Computed values

- In₂Ni₂Sr in C2/m, monoclinic: GGA-PBEsol electronic density of states near the Fermi level (within about 0.2 eV) 0.653 states/eV per atom, G_VRH 28.76 GPa, aggregate Young's modulus Y (VRH) 75.07 GPa, νH 0.305, polycrystalline longitudinal sound velocity 3.839 km/s, vt (polycrystal) 2.033 km/s
- Ca8PN4 in F-43m, (001) surface, 10.5 Å film: r²SCAN electronic density of states near the Fermi level (within about 0.2 eV) 0.176 states/eV per atom
- Sc3IrO in R-3c: GGA-PBEsol electronic density of states near the Fermi level (within about 0.2 eV) 1.019 states/eV per atom, G_VRH 51.22 GPa, aggregate Young's modulus Y (VRH) 136.4 GPa, elastic constant C11 220.5 GPa, elastic constant C12 103.8 GPa, elastic constant C13 85.65 GPa
- Al₂RhRu₂Nb(110) surface in P4mm, tetragonal, thickness t = 4.3 Å: r²SCAN+SOC electronic density of states near the Fermi level (within about 0.2 eV) 0.817 states/eV per atom
- In₃Cu₂Au₃Pd(101̄0) surface in P6̄2m, hexagonal, thickness t = 6.6 Å: GGA-PBEsol electronic density of states near the Fermi level (within about 0.2 eV) 0.431 states/eV per atom
- platinum monoboride, (100) slab, ca. 8 Å thick, outermost platinum exchanged for palladium: GGA-PBEsol electronic density of states near the Fermi level (within about 0.2 eV) 0.492 states/eV per atom
- PtZr₂Mg(110) surface in P4mm, tetragonal, thickness t = 4.7 Å: r²SCAN electronic density of states near the Fermi level (within about 0.2 eV) 1.043 states/eV per atom
- TaCs₂Br₆ in P3̄m1, trigonal: GGA-PBEsol electronic density of states near the Fermi level (within about 0.2 eV) 1.007 states/eV per atom, G_VRH 6.03 GPa, aggregate Young's modulus Y (VRH) 15.53 GPa, elastic constant C11 29.34 GPa, elastic constant C12 9.79 GPa, elastic constant C13 4.37 GPa
- Co4Cu3 in R-3m: r²SCAN electronic density of states near the Fermi level (within about 0.2 eV) 0.514 states/eV per atom, spin polarization near EF -47.33 %, maximum local spin moment 1.883 Bohr magnetons
- AlZrSc in I4mm, tetragonal: HSE electronic density of states near the Fermi level (within about 0.2 eV) 0.559 states/eV per atom, Fermi velocity averaged over the Fermi surface 4.476 10⁵ m/s
- MoNbGe₄(100) surface in C2/m, monoclinic, thickness t = 12.5 Å: r²SCAN electronic density of states near the Fermi level (within about 0.2 eV) 0.516 states/eV per atom
- TaTi₂Sb(110) surface in P4/mmm, tetragonal, thickness t = 9.7 Å: SOGGA electronic density of states near the Fermi level (within about 0.2 eV) 0.933 states/eV per atom
- La₃N₂S(112̄0) surface in P3̄m1, trigonal, thickness t = 7.6 Å: optB88-vdW electronic density of states near the Fermi level (within about 0.2 eV) 0.492 states/eV per atom
- Sn₄Pt₂Ir(112̄0) surface in R3̄m, rhombohedral, thickness t = 10.6 Å: GGA-PBEsol electronic density of states near the Fermi level (within about 0.2 eV) 0.479 states/eV per atom
- Ga₂Mo₂Hf, (100) slab, film thickness ~10 Å, plane indexed on the ordered lattice, Al replacing the outermost Ga atoms: r²SCAN electronic density of states near the Fermi level (within about 0.2 eV) 0.641 states/eV per atom
- MgZr3N4 in I4/mmm, (100) surface, 4.5 Å film: HSE (remark: doubtful) electronic density of states near the Fermi level (within about 0.2 eV) 0.292 states/eV per atom
- Ga₂Cu₃NiHf₂(112̄0) surface in P3m1, trigonal, thickness t = 10.3 Å: HSE electronic density of states near the Fermi level (within about 0.2 eV) 0.448 states/eV per atom
- CuSrGe(110) surface in I4₁md, tetragonal, thickness t = 4.6 Å: HSEsol electronic density of states near the Fermi level (within about 0.2 eV) 0.302 states/eV per atom
- NbPbF₆(001) surface in Fm3̄m, cubic, thickness t = 8.8 Å: r²SCAN+SOC (remark: doubtful: a missing or small moment may come from starting with too little spin, or none) electronic density of states near the Fermi level (within about 0.2 eV) 0.955 states/eV per atom
- V in Fd-3m, (001) surface, 6.3 Å film: GGA-PBEsol electronic density of states near the Fermi level (within about 0.2 eV) 0.983 states/eV per atom
- PtIn5 in I4/mcm, (110) surface, 10.5 Å film: GGA-PBEsol electronic density of states near the Fermi level (within about 0.2 eV) 0.519 states/eV per atom
- IrMn₂Hf₃ in P4/mmm, tetragonal: DFT-LDA electronic density of states near the Fermi level (within about 0.2 eV) 0.855 states/eV per atom, maximum local spin moment 0.001 Bohr magnetons
- Zn₃NiY(010) surface in P2₁/m, monoclinic, thickness t = 8.0 Å: GGA-PBEsol electronic density of states near the Fermi level (within about 0.2 eV) 0.589 states/eV per atom
- Ti2Sn3S6Se4 in C2/m, sheet, 1 layer: HSE03 electronic density of states near the Fermi level (within about 0.2 eV) 0.155 states/eV per atom